Task: estimate the hybrid DFT (HSE06) result for ordered KSn₀.₅Ge₀.₅Te₂ (space group Fmm2).
Answer: E_form -0.49 eV per atom